crystal  space group  system  functional  remark  result
V_O near the SiO₂/Si(110) interface  -  2.6 Å into the amorphous SiO2 from interface 1, total charge 0, reaction: Si-Si + a free H atom → Si• + H-Si, or a bridge of H  LC-ωPBE  one path at one site in one model; not checked against measurements  activation barrier in the forward direction 1.88 eV; back-reaction barrier, Eb,rev 3.13 eV; ΔE_rxn -1.25 eV
InAl3P4  P-43m  Cr on In's site, an ordered alloy  r2SCAN with HSE06 band edges  a charge may not be stable; this method missed its lab check  lower end of the stable charge-state range -2 e